A substrate-free layer, 3.96 nm thick, parallel to the (010) plane of ZrSi2 (space group Cmcm) (26 atomic layers thick, Si surface and Zr subsurface layers 2.14 Å apart on each side before relaxation, [001] transport at 300 K, resolved by projection onto atom-centered spheres) was studied in r²SCAN, where its ballistic conductance projected onto layer 13 from the top (Si), normalised to the total equals 1.0 %.
Within r²SCAN, a substrate-free layer, 1.75 nm thick, parallel to the (100) plane of CoSi (space group P2_13) (from projections on atom-centered spheres, film 32 atomic layers thick, both surfaces ending in Co/Si and cut 0.87 Å above the next Co/Si layer, ordered adsorption of 5.2 F atoms per nm² on the upper one, current flow at 300 K along the in-plane <100> direction that conducts better) (remark: magnetic here, unlike the bulk, perhaps spuriously; functionals differ widely on its moments) is found to have a proportion of the total ballistic conductance G_bal in the fluorine adlayer of 0.2 %, a ballistic conductance projected onto layer 1 from the top (Co), normalised to the total of 10.6 %, a ballistic conductance projected onto layer 2 from the top (Si), normalised to the total of 0.3 %, a ballistic conductance projected onto layer 3 from the top (Si), normalised to the total of 1.6 %, a ballistic conductance projected onto layer 4 from the top (Co), normalised to the total of 7.7 % and a ballistic conductance projected onto layer 5 from the top (Co), normalised to the total of 6.0 %.
A substrate-free layer, 0.71 nm thick, parallel to the (001) plane of TiSi2 (space group Cmcm) (4 atomic layers thick, [100] transport at 300 K, states projected onto atom-centered spheres) was studied in r²SCAN, where its fraction of the ballistic conductance carried by layer 1 from the top (Ti/Si) equals 27.7 % and its fraction of the ballistic conductance carried by layer 2 from the top (Ti/Si) equals 22.3 %.
A free-standing 1.75 nm thick (001) film of TiSi (space group Pnma) (28 atomic layers, both faces Si/Ti-terminated and cut 1.13 Å above the next Si/Ti layer, 300 K, current along [010], by projection on atomic spheres) was studied in r²SCAN, where its ballistic conductance projected onto layer 7 from the top (Si), normalised to the total equals 0.5 %, its ballistic conductance projected onto layer 8 from the top (Ti), normalised to the total equals 5.0 %, its ballistic conductance projected onto layer 9 from the top (Ti), normalised to the total equals 6.7 %, its ballistic conductance projected onto layer 10 from the top (Si), normalised to the total equals 0.4 %, its ballistic conductance projected onto layer 11 from the top (Si), normalised to the total equals 0.4 % and its ballistic conductance projected onto layer 12 from the top (Ti), normalised to the total equals 6.3 %.
Within r²SCAN, a substrate-free layer, 1.5 nm thick, parallel to the (100) plane of Nb3Al (space group Pm-3n) (11 atomic planes, Al/Nb termination top and bottom, 300 K, I ∥ less conductive in-plane <100> axis, site-projected within atomic spheres) (remark: magnetic here, unlike the bulk, perhaps spuriously; functionals differ widely on its moments) is found to have a fraction of the ballistic conductance carried by layer 7 from the top (Al/Nb) of 13.8 %, a ballistic conductance projected onto layer 8 from the top (Nb), normalised to the total of 7.1 %, a fraction of the ballistic conductance carried by layer 9 from the top (Al/Nb) of 9.4 %, a ballistic conductance projected onto layer 10 from the top (Nb), normalised to the total of 4.7 % and a fraction of the ballistic conductance carried by layer 11 from the top (Al/Nb) of 11.4 %.